Simulation summary

[r2SCAN+rVV10] amorphous phase of ZnSnO₃, reaction Sn-O + H2 → Sn-H + H-O of one molecule with one Sn-O bond, at one 1.96 Å bond picked for a low transition state, with the attacked Sn bonded to 5 O, and the leaving O to 2 Zn and 1 Sn at angles of 104° and 124° to the bond, with the molecule beside it, before it reacts (remark: a learned potential made the glass): Bader charge of the attacked Sn = 2.48 e, Bader charge of the leaving O = -1.23 e, Bader charge of the molecule's attacking H = -0.09 e, Bader charge of the transferred H = 0.07 e
[r2SCAN+rVV10] amorphous phase of SnO₂, reaction Sn-O + NH3 → Sn-NH2 + H-O of one molecule with one Sn-O bond, before exposure to the molecule, at a single typical 2.06 Å bond, target Sn 5-fold coordinated by O, leaving O 3-fold by Sn at 119° and 131° to the bond (remark: a learned potential made the glass): Bader charge of the attacked Sn = 2.54 e, Bader charge of the leaving O = -1.30 e